compound & space group & system & method & remark & result \\
\hline
titanium ruthenium germanide TiRuGe & #129 & - & rev-vdW-DF2 & - & density of electronic states g(E) within roughly 0.4 eV on either side of the Fermi level 0.540 states/eV per atom \\
Ti-Mo compound TiMo & #221 & point defect Hf_Ti, 1-in-16 replacement & PBEsol & - & density of electronic states g(E) within roughly 0.4 eV on either side of the Fermi level 1.452 states/eV per atom \\
ordered InAs0.4Sb0.6 & #160 & point defect Mg_In (site 2 of 5), x_Mg = 6.67% & r²SCAN & doubtful & density of electronic states g(E) within roughly 0.4 eV on either side of the Fermi level 0.137 states/eV per atom \\
HfNbVTiO8 & #47 & - & r²SCAN & - & density of electronic states g(E) within roughly 0.4 eV on either side of the Fermi level 0.265 states/eV per atom; spin polarization ratio near the Fermi energy 62.21 %; largest local spin magnetic moment μ_spin 1.303 Bohr magnetons \\
La2MnCoSi2 & P-4m2 & - & r²SCAN & doubtful & density of electronic states g(E) within roughly 0.4 eV on either side of the Fermi level 0.785 states/eV per atom \\
Mo-Al compound MoAl12 & #204 & point defect Vac_Al⁰, 26 atoms per supercell & PBEsol & - & density of electronic states g(E) within roughly 0.4 eV on either side of the Fermi level 0.421 states/eV per atom \\
Si3CGe2 & Cm & - & GFN1-xTB (tight binding) & - & density of electronic states g(E) within roughly 0.4 eV on either side of the Fermi level 0.070 states/eV per atom \\
barium sodium phosphide BaNaP6 & #8 & point defect Ta_Na, 1-in-4 replacement & LDA & - & density of electronic states g(E) within roughly 0.4 eV on either side of the Fermi level 0.299 states/eV per atom \\
strontium manganese cobalt arsenide SrMnCoAs2 & #119 & point defect Ni_Mn, 1-in-5 replacement & vdW-DF & doubtful & density of electronic states g(E) within roughly 0.4 eV on either side of the Fermi level 0.668 states/eV per atom; spin polarization ratio near the Fermi energy -9.32 %; net spin magnetic moment per cell 2.918 Bohr magnetons; largest local spin magnetic moment μ_spin 1.622 Bohr magnetons \\
beta-Nb2N & P-31m & neutral Nb vacancy, 27-atom cell & PBE & - & density of electronic states g(E) within roughly 0.4 eV on either side of the Fermi level 0.419 states/eV per atom \\
ordered Ba0.5Sr0.5Pd2As2 & #12 & - & PBE & - & density of electronic states g(E) within roughly 0.4 eV on either side of the Fermi level 0.462 states/eV per atom \\
ordered Ge0.5SiSn0.5C & #156 & point defect N_C (next to 1 Si), x_N = 12.5% & PBE & - & density of electronic states g(E) within roughly 0.4 eV on either side of the Fermi level 0.188 states/eV per atom \\
Pt & Fm-3m & Cu substituting for Pt, 1 in 27 & LDA & - & density of electronic states g(E) within roughly 0.4 eV on either side of the Fermi level 1.464 states/eV per atom \\
zirconium tantalum carbide ZrTaC2 & #123 & point defect Mn_Ta, 1-in-8 replacement & PBE & - & density of electronic states g(E) within roughly 0.4 eV on either side of the Fermi level 0.303 states/eV per atom; spin polarization ratio near the Fermi energy 10.07 %; net spin magnetic moment per cell 2.77 Bohr magnetons; largest local spin magnetic moment μ_spin 3.017 Bohr magnetons \\
IrRh3As4I4 & - & free-standing 2D crystal & PBEsol & doubtful & density of electronic states g(E) within roughly 0.4 eV on either side of the Fermi level 0.585 states/eV per atom \\
Ta-Mo-Co-Ni compound TaMoCo3Ni3 & #38 & vanadium-on-Ta substitution, 1-in-4 replacement & PBE & - & density of electronic states g(E) within roughly 0.4 eV on either side of the Fermi level 0.814 states/eV per atom \\
NiGaS2Br2 & #25 & point defect S_i⁰, 24 atoms per supercell & rVV10 & - & density of electronic states g(E) within roughly 0.4 eV on either side of the Fermi level 0.287 states/eV per atom; spin polarization ratio near the Fermi energy 7.22 %; net spin magnetic moment per cell 0.180 Bohr magnetons; largest local spin magnetic moment μ_spin 0.199 Bohr magnetons \\
ordered SnGe0.5Si5.5C & #8 & - & PBE & - & density of electronic states g(E) within roughly 0.4 eV on either side of the Fermi level 0.190 states/eV per atom; excess enthalpy over a mechanical mixture of Cm Ge3Si11C2 and Cm Sn3Si11C2 32.75 meV/atom \\
Ta2WC3 & P21/m & - & PW91 & - & density of electronic states g(E) within roughly 0.4 eV on either side of the Fermi level 0.387 states/eV per atom \\
TaWS3Se & #156 & point defect Sb_Se, 1-in-4 replacement & rev-vdW-DF2 & doubtful & density of electronic states g(E) within roughly 0.4 eV on either side of the Fermi level 0.499 states/eV per atom \\
strontium copper oxide SrCu2O3 & #65 & point defect Li_i⁰, 36 atoms per supercell & WC & - & density of electronic states g(E) within roughly 0.4 eV on either side of the Fermi level 0.307 states/eV per atom \\
WSTe & #156 & point defect Vac_Te⁰ (site 3 of 4), 36 atoms per supercell & r²SCAN & doubtful & density of electronic states g(E) within roughly 0.4 eV on either side of the Fermi level 0.095 states/eV per atom \\
niobium tungsten selenide NbWSe4 & #187 & point defect Sc_W, 1-in-4 replacement & PBEsol & doubtful & density of electronic states g(E) within roughly 0.4 eV on either side of the Fermi level 0.640 states/eV per atom \\
SnSi3 & C2 & - & vdW-DF-C09 & - & density of electronic states g(E) within roughly 0.4 eV on either side of the Fermi level 0.181 states/eV per atom \\